Computed values

PBEsol gives La4AsTe3 in R-3m a lowest zone-centre optic mode frequency (negative when imaginary) of 57.87 cm-1.
MEAM (force field) gives Ag₈Cu in No. 148 a lowest zone-centre optic mode frequency (negative when imaginary) of 63.01 cm-1.
PBEsol gives Sc₅SiS₅ in No. 12 a lowest zone-centre optic mode frequency (negative when imaginary) of 129.2 cm-1.
PBEsol gives WRhPt in No. 44 a lowest zone-centre optic mode frequency (negative when imaginary) of 119.8 cm-1.
PBEsol gives CaAuAs in No. 186 a lowest zone-centre optic mode frequency (negative when imaginary) of 54.04 cm-1.
PET-OMat-S (machine-learned potential) gives Rh5InAl4 in P4/mmm a lowest zone-centre optic mode frequency (negative when imaginary) of 58.45 cm-1.
PBEsol predicts that ZnBi₂O₄ in No. 12 (remark: doubtful: two programs disagree under PBEsol) has a lowest zone-centre optic mode frequency (negative when imaginary) of 14.62 cm-1.
r²SCAN predicts that YScFe₂CGe₂ in No. 8 has a lowest zone-centre optic mode frequency (negative when imaginary) of 125.8 cm-1.
PET-MAD-S 1.6 (machine-learned potential) predicts that Rb2CdF4 in I4/mmm has a lowest zone-centre optic mode frequency (negative when imaginary) of 58.17 cm-1.
MACE-MPA-0 (machine-learned potential) predicts that BaGeAs in No. 187 has a lowest zone-centre optic mode frequency (negative when imaginary) of 48.99 cm-1.
PBEsol gives BaCdOS in No. 186 a lowest zone-centre optic mode frequency (negative when imaginary) of 46.70 cm-1.
MACE-MPA-0 (machine-learned potential) gives MnPt₂Ni₉ in No. 164 a lowest zone-centre optic mode frequency (negative when imaginary) of 83.79 cm-1.
EAM (force field) gives PtNiCu₆ in No. 12 a lowest zone-centre optic mode frequency (negative when imaginary) of 93.70 cm-1.
MACE-MPA-0 (machine-learned potential) gives Zr₃Cu₄Al₂ in No. 12 a lowest zone-centre optic mode frequency (negative when imaginary) of 18.40 cm-1.
PBEsol gives CdGePAs in No. 9 a lowest zone-centre optic mode frequency (negative when imaginary) of 49.53 cm-1.
MACE-MPA-0 (machine-learned potential) gives LaAgOSe in P4/nmm a lowest zone-centre optic mode frequency (negative when imaginary) of 39.92 cm-1.
PBEsol predicts that HfPdGa2 in Pnma has a lowest zone-centre optic mode frequency (negative when imaginary) of 67.42 cm-1.
PET-OMat-S (machine-learned potential) gives K₂TlVSe₄ in No. 121 a lowest zone-centre optic mode frequency (negative when imaginary) of 37.74 cm-1.
rVV10 predicts that Te2As2S in R-3m has a lowest zone-centre optic mode frequency (negative when imaginary) of 39.58 cm-1.
PBEsol gives Fe₂Zr₃Si₄ in No. 12 a lowest zone-centre optic mode frequency (negative when imaginary) of 125.7 cm-1.
PET-OMat-S (machine-learned potential) predicts that Li₆S₂Se in No. 139 has a lowest zone-centre optic mode frequency (negative when imaginary) of 115.3 cm-1.
rVV10 predicts that Th₂S₂SeH₂ in No. 166 has a lowest zone-centre optic mode frequency (negative when imaginary) of 47.00 cm-1.
MACE-MPA-0 (machine-learned potential) predicts that CoPt₅ in No. 65 has a lowest zone-centre optic mode frequency (negative when imaginary) of 91.53 cm-1.
PBEsol predicts that BaMnIrAs₂ in No. 119 (remark: not the ground state) has a lowest zone-centre optic mode frequency (negative when imaginary) of 80.52 cm-1.